Simulation summary

LAK on r2SCAN geometries run on amorphous oxide of Ga and Zn in the atomic ratio 5:1, Ga atom (bonded to 4 O; 3.16 Å from the defect) at an O vacancy holding one H (charge +1; as H on metal; the missing O was bonded to 2 Ga and 1 Zn; nearest metals Ga at 1.6 Å, Zn at 2.3 Å, Ga at 2.8 Å, Ga at 2.8 Å and Ga at 3.2 Å) (remark: such values missed their lab check; a learned potential made the glass) finished: C_Q(⁷¹Ga) = -11.4 MHz
DD-PBE0 on HSE06 geometries run on wurtzite AlN, complex of a Zr substitutional on Al and an O substitutional on N, charge 0, spin 1, about Cs symmetry, nucleus: Al with 4 N at 1.85 to 1.90 Å, 3.33 Å from the atom with the most spin (remark: the ground state is unsure) finished: ²⁷Al C_Q = -3.21 MHz, integrated spin magnetization in the atom's Voronoi volume = 0.011 electrons
PBEsol on HSE06 geometries run on zinc-blende GaAs [F-43m], complex of a vacancy on the Ga sublattice and a Te substitutional on As, charge -1, spin 1/2, about Cs symmetry, nucleus: Ga with 4 As at 2.45 to 2.47 Å, 2.45 Å from the atom with the most spin (remark: sensitive to the k-mesh) finished: integrated spin magnetization in the atom's Voronoi volume = 0.011 electrons
r2SCAN+rVV10 run on HfO2 in the tetragonal P42/nmc phase with 9.38% yttrium and 9.38% vanadium substitution on the cation sublattice, fully relaxed Hf26Y3V3O64 supercell, one special quasi-random structure (remark: not checked against measurements) finished: calculated band gap E_g (counting any defect levels) = 2.4 eV
RPBE//rev-vdW-DF2 run on reaction Al(C2H5)(Cp)* → Al(Cp)* + C2H5* on Al/Cu-terminated θ-CuAl2(101) finished: intrinsic activation energy of the surface step, from the adsorbed reactant = 0.48 eV
r2SCAN+rVV10 on rescaled PBEsol geometries run on WSi2, ledge along [1-11] on the (110)-oriented surface, C11b structure, unreconstructed single-layer step on the vicinal (4 3 -1) surface, 13.7 Å terraces, third-lowest-energy edge termination (PBEsol, midway chemical potentials), least-coordinated atom W with 5 neighbours, 1 Si atom per period short of bulk plus terraces (remark: such dipoles came out smaller than the few measured ones) finished: electric dipole moment of one repeat length of step (positive for work function change ΔΦ < 0) = 0.361 D
ωB97X-D3(BJ) run on gas-phase reaction In(CH3)3 + PH3 → In(CH3)2(PH2) + CH4 finished: internuclear separation of the reacting In–C bond in the first reactant = 2.15 Å, Mayer bond order of the reacting In-C bond in the first reactant = 1.03, Hirshfeld charge of In in the first reactant = 0.60 e, bond distance d(H–P) (reactant 2, reacting bond) = 1.42 Å, Mayer bond order of the reacting H-P bond in the second reactant = 0.98
r2SCAN ΔSCF on r2SCAN+rVV10 geometries run on β-Si3N4(0001) with 6.0 NH2 and 6.0 NH per nm², C atom (in a molecule with no bond to the surface; bonded to 3 H and C; one of 6 alike) of intact adsorbed W(NtBu)2(NMe2)2, coverage 0.67 per nm² (remark: not checked against measurements) finished: core-level C 1s binding-energy shift (relative to C bonded to 3 H and C in gaseous W(NtBu)2(NMe2)2) = -0.77 eV, initial-state part of the C 1s shift (relative to C bonded to 3 H and C in gaseous W(NtBu)2(NMe2)2) = -0.09 eV, final-state (screening) part of the C 1s shift (relative to C bonded to 3 H and C in gaseous W(NtBu)2(NMe2)2) = -0.68 eV
PBEsol (partly with r2SCAN force constants) + T-matrix and Boltzmann transport run on cubic GaSb, Hf substitutional on Ga, q = +1, defect density 1×10²⁰ cm⁻³, without phonon-carrier scattering (remark: the same calculation in r2SCAN missed its lab check on dopants that give free carriers; the defect's scattering is probably a little low; the host's gap nearly or wholly closes in this functional) finished: 300 K lattice thermal conductivity with phonon MFPs boundary-limited to 20 nm = 2.87 W/(m K), 300 K lattice thermal conductivity with phonon MFPs boundary-limited to 100 nm = 4.93 W/(m K), 300 K lattice thermal conductivity with phonon MFPs boundary-limited to 1000 nm = 7.66 W/(m K)
DD-r2SCAN run on rutile GeO2 [P42/mnm], Tc on Ge's site, net spin 1 μB at charge +2 and 2 μB at charge +1 finished: mass-weighted atomic displacement between the relaxed +2 and +1 charge states = 1.04 amu^½ Å, maximum atomic displacement between charge states +2 and +1 = 0.07 Å
DFT (r2SCAN) run on amorphous oxide of In and Ga in the atomic ratio 2:1, 12 non-hydroxyl O atoms (those within 4 Å of the defect) at interstitial H (charge -1; as a hydroxyl; nearest metals Ga at 2.6 Å, In at 2.7 Å, In at 2.7 Å, In at 2.8 Å and Ga at 3.0 Å) (remark: not checked against measurements; a learned potential made the glass; it may ionize in a larger cell; metals trap two of the electrons, and in HSE06 such forms are almost never as stable as charge +1; without the cell's charged background, about 0.2 eV higher per unit of positive charge) finished: average initial-state O 1s core-level binding energy shift relative to the same atoms in the defect-free structure = 0.03 eV
HSE06 on r2SCAN geometries run on amorphous InGaZnO_x (In/Ga/Zn molar ratio 1/1/4), Ga atom (with a share of the trapped electrons; neighbours O at 1.91, 1.91 and 1.93 Å; nearest metal Zn at 2.56 Å; 1.54 Å from the defect) at an O vacancy (charge 0; the missing O was bonded to 1 Ga and 2 Zn; nearest metals Ga at 1.5 Å, Zn at 1.7 Å, Zn at 2.2 Å, Zn at 3.1 Å and Zn at 3.2 Å) (remark: such values missed their lab check; a learned potential made the glass) finished: C_Q(⁷¹Ga) = -18.8 MHz, quadrupolar asymmetry = 0.45
r2SCAN+rVV10//rev-vdW-DF2 run on the reaction Si3H8* → SiH3SiHSiH3* + H* on Co/Si-terminated CoSi(100) precovered with 3.4 CO per nm², 1.17 nm² cell (remark: not checked against measurements; it may split as it lands; an adsorbate has partly split; the slab's lower magnetic state isn't used) finished: reaction energy relative to isolated adsorbed species, without coadsorbate interactions = -1.11 eV
harmonic transition-state theory on optB88-vdW//rev-vdW-DF2 run on the reaction Ni(iPr-amd)2* → Ni(iPr-amd)* + iPr-amd* on Ni/Si-terminated NiSi(111), iPr-amd: N,N'-diisopropylacetamidinate (remark: the same calculation in rev-vdW-DF2 missed its lab check on barriers; the surface itself rearranges; no saddle was found on the path) finished: log10 k_fwd (s⁻¹) at 200 °C = 5.3, log10 k_fwd (s⁻¹) at 300 °C = 6.8, log10 k_fwd (s⁻¹) at 400 °C = 7.8, log10 of the reverse reaction rate per site in s⁻¹ at unit coverages and 300 °C = -15.4
hybrid DFT (HSE06) run on HfO2/SiO2 gate stack on Si0.75Ge0.25(001) biaxially strained to Si, Si atom (bonded to 1 H at 1.47 Å, 2 Si at 2.34 to 2.35 Å and 1 Ge at 2.39 Å; bonded to the added H; 1.5 Å into the Si0.75Ge0.25 from the Si0.75Ge0.25/SiO2 interface at the channel's upper face) at a Si vacancy with added 4 H (charge 0; 3.0 Å into the Si0.75Ge0.25 from the Si0.75Ge0.25/SiO2 interface at the channel's upper face) in a stack (remark: one small model of the interface; the alloy is an ordered stand-in) finished: ground-state intrinsic atomic orbital (IAO) charge on the silicon atom = -0.05 e
r2SCAN+rVV10 run on otherwise H-passivated (110) surface of Si, gain peak (mostly the antisymmetric deformation of CH3 bonded to Si) in the infrared difference spectrum (after less before, reacting groups only, field normal to the surface, 20 cm-1 line width) of the step Ga(CH3)3(g) → Ga(CH3)2* + CH3* (at two bonded surface atoms (bare Si and bare Si)), A_cell = 1.3 nm² (remark: not checked against measurements; the product may have lower forms) finished: increase in I_IR per cell, reported as one line of the same peak amplitude = 2.5 km/mol
LAK with a full core hole on r2SCAN geometries run on amorphous InGaZnO_x (In/Ga/Zn molar ratio 5/1/6), O atom (of a hydroxyl; neighbours In at 2.24 Å (which has 6 O), In at 2.28 Å (6 O), In at 2.34 Å (6 O); H at 0.996 Å; 1.0 Å from the defect) at interstitial H (charge +1; as a hydroxyl; nearest metals Zn at 2.4 Å, In at 2.5 Å, In at 2.6 Å, In at 2.7 Å and In at 3.0 Å), convolved with a 1 eV broadening function, energies calibrated on the observed peak of ZnO (remark: not checked against measurements; a learned potential made the glass; the structure isn't a minimum in HSE06) finished: absolute height of the 1st of 2 peaks in the oxygen K-edge absorption spectrum = 0.98 Mb, oxygen K-edge photoabsorption cross section at peak 2 of 2 = 1.26 Mb
HSE06 on r2SCAN geometries run on amorphous In-Zn oxide (In:Zn = 5:1), In atom (bonded to 5 O; 3.91 Å from the defect) at interstitial H (charge -1; as a hydroxyl; nearest metals Zn at 2.2 Å, In at 2.3 Å, In at 2.6 Å, In at 2.8 Å and In at 3.4 Å) (remark: such values missed their lab check, which had only other elements; a learned potential made the glass; it may ionize in a larger cell; metals trap two of the electrons, and in HSE06 such forms are almost never as stable as charge +1) finished: ¹¹⁵In nuclear quadrupole coupling constant (C_Q) = -144 MHz
r2SCAN+rVV10//rev-vdW-DF2 run on decomposition of adsorbed CH3CH(CH2)CH3 to adsorbed CH3C(CH2)CH3 and adsorbed H on aluminum-terminated Al3Ta(110) with 17.2 preadsorbed aluminum atoms per square nanometer, lateral cell area: 1.4 nm² (remark: the same calculation in rev-vdW-DF2 missed its lab check on clean surfaces' barriers) finished: activation energy of the reverse reaction from the separately adsorbed products = 0.76 eV
LAK on r2SCAN geometries run on cubic SrTiO3 (Pm-3m) with Ce on 6.25% of the Sr sites (1.0×10²¹ cm⁻³), periodic array of neutral dopants, at the undoped r2SCAN lattice, no spin-orbit coupling (remark: the same calculation in HSE06 missed its lab check; forms that distort the whole host were lower) finished: calculated Δ(E_C − E_V) on doping for the host-like band edges = 0.119 eV
r2SCAN ΔSCF run on amorphous InGaZnO_x (In/Ga/Zn molar ratio 3/1/1), Zn atom (neighbours O at 1.95, 1.97, 2.03 and 2.07 Å; nearest metal In at 3.10 Å), defect-free, melt-quenched sample 5 (remark: not checked against measurements; a learned potential made the glass) finished: Zn 2p core-level binding energy shift relative to the Zn average in the defect-free film = 0.12 eV
optB86b-vdW on r2SCAN geometries run on ZrC [Fm-3m], Si on Zr's site (remark: not checked against measurements) finished: defect formation energy of dissolved Si, chemical potentials fixed by bulk Si and bulk Zr = 5.58 eV
RPBE-D3//r2SCAN+rVV10 run on GeH4 adsorbed on the clean m-HfO2(001) surface, adsorbed without dissociation, 0.95/nm² (remark: not checked against measurements; the surface is metastable, as it has a lower form; at best metastable, as a reacted form is lower in r2SCAN+rVV10) finished: adsorbate binding energy E_b (more negative = stronger binding) = -0.39 eV
CCSD(T) with measured sublimation enthalpies run on reaction Ni(acac)2(g) + 8 O2(g) → Ni(s) + 10 CO2(g) + 7 H2(g), acac: acetylacetonate finished: change in enthalpy on reaction, ΔH, at 298 K = -32.69 eV